With RPBE, we obtain for a single molybdenum adatom on Co(0001) whose surface layer is a quarter Ti (remark: the added element's arrangement is assumed) a shortest adatom–Co bond length at the saddle point of the hop with the lowest activation energy of 2.12 Å, a h_TS of the easiest hop (zero at the clean surface's outermost atom) of 1.48 Å, a q_Bader at the saddle point of the easiest hop of 0.03 e and an adatom local spin magnetic moment, magnitude, by Hirshfeld analysis at the saddle of the minimum-barrier hop of 0.06 μ_B.